According to scalar-relativistic PBE0, a neutral B atom interacting with a second neutral B atom in vacuum (lowest state found, head-on (180° c.m. scattering), c.m. energies) (remark: not checked against measurements) has a closest-approach distance at 1 eV of 1.144 Å, a closest-approach distance at 3 eV of 1.088 Å, a closest-approach distance at 10 eV of 0.956 Å, a closest-approach distance at 30 eV of 0.730 Å, a closest-approach distance at 100 eV of 0.4661 Å and a closest-approach distance at 300 eV of 0.2988 Å. According to scalar-relativistic ωB97M-V, a free pair of neutral argon and palladium atoms (lowest state found, head-on (180° c.m. scattering), c.m. energies) (remark: not checked against measurements) has a closest-approach distance at 1000 eV of 0.572 Å and a closest-approach distance at 3000 eV of 0.3899 Å. According to scalar-relativistic LDA, a free pair of neutral vanadium and selenium atoms (lowest state found, head-on (180° c.m. scattering), c.m. energies) (remark: not checked against measurements) has a closest-approach distance at 1000 eV of 0.542 Å and a closest-approach distance at 3000 eV of 0.3804 Å. According to scalar-relativistic PBE0, a free pair of neutral silicon and rubidium atoms (lowest state found, head-on (180° c.m. scattering), c.m. energies) (remark: not checked against measurements) has a closest-approach distance at 1000 eV of 0.512 Å and a closest-approach distance at 3000 eV of 0.3347 Å.